We ran vdW-DF-C09 on La5Bi4Sb (Immm) and found that its DOS near E_F (about ±0.4 eV) is 0.218 states/eV per atom. When Hf2ZrS4Te2 (C2/m) is calculated with SevenNet-0 (machine-learned potential) (remark: doubtful: it includes the strain energy of another functional's geometry), the formation energy is -1.3 eV atom⁻¹. When Sr2Ir2Sn (C2/c) is calculated with MS0 (remark: doubtful: it includes the strain energy of another functional's geometry), the formation energy is -0.4 eV atom⁻¹. We ran DFT-r2SCAN on ordered CaAs1.75P0.25 (Cm) and found that its formation energy is -0.9 eV atom⁻¹. We ran DFT (LDA) on a (100)-oriented V5GaAl2 surface (I4/mmm) (5.5 Å thin film) (remark: doubtful: it includes the strain energy of another functional's geometry) and found that its surface formation energy is 2.3 J m⁻². When a neutral Au vacancy (V_{Au}) (10-fold site) in Sr2Au6Ge3 (P31m) (supercell size: 33 atoms) is calculated with DFT-r2SCAN, the DOS near E_F (about ±0.4 eV) is 0.391 states/eV per atom. When a neutral Mo-on-Cr antisite in Mo2CrMn3 (R-3m) (24-atom cell) is calculated with DFT-r2SCAN, the mean outward NN displacement Δr around the defect is 0.067 Å and the maximum atomic displacement in the host lattice is 0.068 Å. We ran HISS+SOC on the (010) surface of Be2ZnTe3 (Cc) (12.2 Å film) (remark: doubtful: it includes the strain energy of another functional's geometry) and found that its surface formation energy is 0.4 J m⁻². We ran DFT-HSE06 on a neutral Al vacancy (V_{Al}) (next to 8 Al and 4 Cu) in TaCuAl6 (P4/mmm) (32-atom simulation cell, with respect to the elemental phases) (remark: doubtful: it includes the strain energy of another functional's geometry) and found that its defect formation energy is -0.3 eV. We ran DFT (LDA) on N at the S position (N_{S}) in a sheet of TiSSe (1 out of 12) (remark: doubtful) and found that its E_vac − E_F is 5.8 eV. We ran DFT-PBEsol on a (001)-oriented Ba2NbN3 surface (C2/c) (13.1 Å thin film) and found that its surface formation energy is 0.7 J m⁻². When Pd at the Cu position (Pd_{Cu}) in stannite Cu2HgSiTe4 (12.5% Pd substitution) is calculated with DFT-r2SCAN, the lattice constant a is 6.142 Å, the c-axis lattice parameter is 11.94 Å, the mean dopant-site bond length (CN = 4) is 2.621 Å and the relative variation of the volume per atom is 0.495 %.